Computed values

With SevenNet-l3i5 (machine-learned potential), we obtain for a substitutional niobium impurity at the titanium site (next to 2 Co, 4 Cu and 8 Ti) in Ti2CoCu in P4mm (on 1 of 16 sublattice sites) (remark: doubtful: it relaxed to a cell whose proportions differ from the given one's by over 8%) a substitution energy E_sub of 0.4 eV.
Calculations on a substitutional aluminum impurity at the silicon site (next to 1 Mo, 5 Si and 4 W) in HfW2MoSi8 in Fmmm (on 1 of 16 sublattice sites) with r2SCAN+SOC (remark: doubtful: it includes the strain energy of another functional's geometry) yield a substitution energy E_sub of 0.1 eV.
Calculations on a substitutional aluminum impurity at the gallium site in Ta2MoGa in P4/mmm (on 1 of 8 sublattice sites) with BEEF-vdW yield a substitution energy E_sub of -0.1 eV.
Calculations on Ca substituting for Sr in SrZnSb2 in P4/nmm (1 in 8) with r2SCAN+SOC (remark: doubtful: it includes the strain energy of another functional's geometry) yield a substitution energy E_sub of 0.3 eV.
With MS-PBEl, we obtain for a substitutional aluminum impurity at the iridium site in IrMoO5 in Amm2 (on 1 of 4 sublattice sites) (remark: doubtful: it includes the strain energy of another functional's geometry) a substitution energy E_sub of -6.0 eV.
With DFT-HSE06, we obtain for a substitutional mercury impurity at the indium site in AuInSn in F-43m (on 1 of 8 sublattice sites) a substitution energy E_sub of 0.3 eV.
With DFT-HSE06, we obtain for a substitutional gold impurity at the platinum site in skutterudite ThPt4Ge12 (on 1 of 8 sublattice sites) a substitution energy E_sub of 1.3 eV.
Calculations on a substitutional gallium impurity at the ruthenium site in orthorhombic RuB2 (on 1 of 8 sublattice sites) with DFT-r2SCAN yield a substitution energy E_sub of 3.5 eV.
With MACE-MPA-0 (machine-learned potential), we obtain for a substitutional gallium impurity at the zinc site in Co3ZnC in R-3m (on 1 of 7 sublattice sites) a substitution energy E_sub of -0.5 eV.
Calculations on a substitutional germanium impurity at the phosphorus site in Al4N3P in P3m1 (on 1 of 4 sublattice sites) with DFT (LDA) (remark: doubtful: it includes the strain energy of another functional's geometry) yield a substitution energy E_sub of 1.3 eV.
Calculations on a substitutional lutetium impurity at the titanium site in baddeleyite-type TiO2 in P2_1/c (on 1 of 8 sublattice sites) with DFT-HSE06 (remark: doubtful: it includes the strain energy of another functional's geometry) yield a substitution energy E_sub of 2.5 eV.
Calculations on a substitutional copper impurity at the platinum site in orthorhombic PtSi (on 1 of 16 sublattice sites) with vdW-DF2 (remark: doubtful: it includes the strain energy of another functional's geometry) yield a substitution energy E_sub of 1.4 eV.
Calculations on P substituting for Te (next to 3 Sc) in Sc2GeSb2Te7 in P-3m1 (1 in 21) with vdW-DF3-opt1 (remark: doubtful: it includes the strain energy of another functional's geometry) yield a substitution energy E_sub of 1.1 eV.
Calculations on Ir substituting for Ge in chalcopyrite CdGeAs2 in I-42d (1 in 8) with DFT-r2SCAN yield a substitution energy E_sub of 1.0 eV.
Calculations on a substitutional iodine impurity at the tellurium site (site 3 of 3) in MgZn2Te3 in Cc (on 1 of 18 sublattice sites) with DFT-HSE06 yield a substitution energy E_sub of 1.8 eV.
Calculations on a substitutional silicon impurity at the indium site in Sc4InC2S in P-6m2 (on 1 of 4 sublattice sites) with DFT-PBEsol yield a substitution energy E_sub of 0.4 eV.
With BLYP, we obtain for a substitutional bromine impurity at the selenium site in Ge4SeTe3 in Cm (on 1 of 4 sublattice sites) (remark: doubtful: it includes the strain energy of another functional's geometry) a substitution energy E_sub of 0.5 eV.
Calculations on a substitutional iodine impurity at the tellurium site (next to 2 Hg and 2 Mg) in Mg2Cd2HgTe5 in Cm (on 1 of 15 sublattice sites) with DFT-HSE06 yield a substitution energy E_sub of 0.8 eV.
With DFT-PBEsol, we obtain for a substitutional indium impurity at the vanadium site in Cu3Au-type VIr3 (on 1 of 8 sublattice sites) a substitution energy E_sub of 1.9 eV.
With DFT-PBEsol, we obtain for Se substituting for O (site 2 of 2) in Pb3O4 in P42/mbc (1 in 16) a substitution energy E_sub of 2.1 eV.
Calculations on N substituting for O (5-fold site) in NaLiCO3 in P-62m (1 in 18) with PBEsol+D3 (remark: doubtful: it includes the strain energy of another functional's geometry) yield a substitution energy E_sub of 4.1 eV.
With GAM, we obtain for a substitutional sulfur impurity at the oxygen site in SrScPO in Pmc2_1 (on 1 of 8 sublattice sites) (remark: doubtful: it includes the strain energy of another functional's geometry) a substitution energy E_sub of 2.9 eV.
Calculations on a substitutional tungsten impurity at the silicon site in fluorite-type CoSi2 in Fm-3m (on 1 of 16 sublattice sites) with r2SCAN+SOC yield a substitution energy E_sub of 1.0 eV.
Calculations on a substitutional aluminum impurity at the zinc site in Sc4Co3Zn in P4/mmm (on 1 of 4 sublattice sites) with SOGGA (remark: doubtful: it includes the strain energy of another functional's geometry) yield a substitution energy E_sub of -0.3 eV.
With DFT-HSE06, we obtain for a substitutional antimony impurity at the bismuth site in CsBiO2 in C2/c (on 1 of 8 sublattice sites) a substitution energy E_sub of -0.8 eV.
With DFT (LDA), we obtain for Au substituting for Fe (next to 6 Ga and 3 U) in U3Fe2PtGa3 in P3 (1 in 6) (remark: doubtful) a substitution energy E_sub of 0.2 eV.
With DFT-PBEsol, we obtain for a substitutional cesium impurity at the barium site (next to 8 Ba, 4 Ca and 2 Sr) in Ba2SrCa in P4mm (on 1 of 16 sublattice sites) a substitution energy E_sub of 0.7 eV.
With BEEF-vdW, we obtain for a substitutional sulfur impurity at the selenium site (6-fold site) in Nb6SnSe8 in P-3 (on 1 of 16 sublattice sites) (remark: doubtful: it includes the strain energy of another functional's geometry) a substitution energy E_sub of -0.6 eV.
With PET-MAD-S 1.6 (machine-learned potential), we obtain for a substitutional platinum impurity at the gold site in YRhAuAg in Pmmm (on 1 of 8 sublattice sites) a substitution energy E_sub of -0.6 eV.
With DFT (LDA), we obtain for a substitutional fluorine impurity at the oxygen site in Ba2CdPoO6 in Fm-3m (on 1 of 24 sublattice sites) (remark: doubtful: it includes the strain energy of another functional's geometry) a substitution energy E_sub of -1.8 eV.
With DFT-r2SCAN, we obtain for a substitutional tantalum impurity at the vanadium site in VNi3Se4 in P-43m (on 1 of 4 sublattice sites) a substitution energy E_sub of 0.2 eV.
With PET-MAD-S 1.6+D3(BJ) (machine-learned potential), we obtain for a substitutional magnesium impurity at the indium site (site 2 of 3) in In3PAs2 in P2_1 (on 1 of 12 sublattice sites) a substitution energy E_sub of -0.1 eV.